Simulation summary

r2SCAN predicts that a (110)-oriented surface of Pd8Zn2Sb [C2/m] (3.9 Å thick) has an E_surf of 1.6 J m-2.

TM gives VPdS2 [P-6m2] a near-Fermi-level density of states (DOS, window half-width ≈ 0.2 eV) of 0.614 states/eV per atom and a Fermi velocity averaged over the Fermi surface of 2.919 10⁵ m/s.

PBEsol gives an Au substitutional on Mg (Au_Mg) in Mg2InSbN4 [Pmn21] (1/8 substitution) a net μ_spin per cell of 0.932 μ_B and a maximum local spin moment of 0.204 μ_B.

r2SCAN predicts that Y2RuF2 [I4/mmm] has a near-Fermi-level density of states (DOS, window half-width ≈ 0.2 eV) of 0.196 states/eV per atom.

r2SCAN+D3(BJ)-ATM predicts that a neutral As interstitial (As_i) in In2Ga5PAs6 [R3m] (42-atom simulation cell) (remark: doubtful) has a net μ_spin per cell of 0.333 μ_B and a maximum local spin moment of 0.058 μ_B.

rMS-RPBEl gives Al7P2As3Sb2 [R3m] a computed widest DOS gap near the Fermi level EF of 0.542 eV and a computed HOMO-LUMO gap of 0.542 eV.

PBEsol predicts that neutral antisite Br on the S sublattice (Br_S) (3-fold site) in MgMnBi2S4Br2 [C2/m] (30-atom simulation cell) (remark: not the ground state) has a net μ_spin per cell of 14.01 μ_B and a maximum local spin moment of 4.131 μ_B.

r2SCAN gives a (10-10)-oriented surface of Zr2V3Ir [P63/mmc] (4.4 Å thick) a computed band gap of 0.0 eV.

HSE06 predicts that a vanadium substitutional on Re in SrReO3 [C2/m] (1/6 substitution) has a substitution energy of -1.8 eV.

OFR2 gives a (100)-oriented surface of ScZn2Ga2 [I4/mmm] (7.8 Å thick) a work function Φ of 4.3 eV.

r2SCAN gives Cd7HgS6Te2 [P3m1] an a of 4.283 angstrom and a unit cell dimension c of 27.93 angstrom.

HSE03 gives a (010)-oriented surface of Ca2GaAl2 [C2/m] (6.7 Å thick) a computed band gap of 0.0 eV.

r2SCAN gives a neutral Cd vacancy in NaCdSb [P4/nmm] (24-atom cell, from the pure elements) (remark: doubtful) an E_form of 1.0 eV.

HSE06 predicts that a Sn substitutional on Ge (Sn_Ge) (site 2 of 2) in Ge2Si5 [I-4m2] (12.5% Sn substitution) has an a of 3.913 angstrom, a unit cell dimension c of 38.75 angstrom, a mean dopant-site bond length (CN = 4) of 2.547 angstrom and a lattice volume change on a per-atom basis of 1.671 %.

r2SCAN gives a (010)-oriented surface of Ag4Al5 [P-1] (8.5 Å thick) a near-Fermi-level density of states (DOS, window half-width ≈ 0.2 eV) of 0.268 states/eV per atom.

PBEsol gives CaScAuTe3 [P21/m] a heat of formation of -1.1 eV atom⁻¹.

r2SCAN+D3(BJ) gives a Ga substitutional on Cd (Ga_Cd) (site 3 of 6) in Cd6ZnSTe6 [P1] (1/12 substitution) (remark: doubtful: it includes the strain energy of another functional's geometry) a substitution energy of 1.2 eV.

HSE06 gives Cs2OsO4 [I-42m] an elastic stiffness c44 of 2.23 GPa, a νH of 0.394, a polycrystalline longitudinal sound velocity of 2.121 km s⁻¹, a transverse acoustic velocity vT in polycrystalline form of 0.887 km s⁻¹ and a Debye characteristic temperature from elastic data of 96.53 K.

ωB97X gives a Br substitutional on Cl (Br_Cl) (site 2 of 2) in RbCl [R3m] (1/14 substitution) a computed widest DOS gap near the Fermi level EF of 10.12 eV and a computed HOMO-LUMO gap of 10.12 eV. In experiments on undoped RbCl (rocksalt, Fm-3m), the band gap is 8.2 eV (80 K, direct, Γ15(3/2)-Γ1 interband threshold, optical absorption).

r2SCAN+SOC gives a Pb substitutional on Sb (Pb_Sb) in Zr6RhSb2 [P31m] (1/6 substitution) a near-Fermi-level density of states (DOS, window half-width ≈ 0.4 eV) of 0.803 states/eV per atom.

r2SCAN gives an Ag substitutional on Mg (Ag_Mg) in K2MgC2O6 [R-3m] (1/4 substitution) an a of 5.196 angstrom, a unit cell dimension c of 17.39 angstrom, a mean dopant-site bond length (CN = 6) of 2.329 angstrom and a lattice volume change on a per-atom basis of 2.893 %.

HSE06 gives a (10-10)-oriented surface of MgNi4Ga3 [R-3m] (5.9 Å thick) a computed band gap of 0.0 eV.

PBEsol predicts that an In substitutional on Cu (In_Cu) in Pt7Cu [Fm-3m] (1/4 substitution) has a near-Fermi-level density of states (DOS, window half-width ≈ 0.4 eV) of 1.079 states/eV per atom.

MACE-MPA-0 (machine-learned potential) predicts that a neutral O vacancy (next to 1 In and 1 Sb) in Ba3InSb2O9 [P-3m1] (45-atom cell, from the pure elements) has an E_form of 3.4 eV.

HSE06 predicts that a (100)-oriented surface of RbLiBr2 [P4/nmm] (10.0 Å thick) has an E_surf of 0.1 J m-2.

HSE06 predicts that a (0001) film of Sc2Ni6Si (about 11 Å thick (on the ordered crystal's own axes)) has a computed band gap of 0.0 eV.

r2SCAN gives a neutral Y vacancy in a sheet of YInI6 (32-atom cell, from the pure elements) an E_form of 8.7 eV.

r2SCAN+rVV10 predicts that Rb3CrF6 [Fm-3m] has a maximum local spin moment of 2.539 μ_B.

r2SCAN gives a (010)-oriented surface of Ir3Zn7 [C2/m] (7.7 Å thick) an E_surf of 1.6 J m-2.

PET-OMat-S (machine-learned potential) gives the (010) surface of Sc2RuGeSi [C2/m] (6.1 Å film) an E_surf of 1.8 J m-2.

HISS gives SrLaAg10 [Pmmm] a near-Fermi-level density of states (DOS, window half-width ≈ 0.4 eV) of 0.405 states/eV per atom.

WC gives a (10-11) thin film of Al (~11 Å thick) a near-Fermi-level density of states (DOS, window half-width ≈ 0.2 eV) of 0.481 states/eV per atom.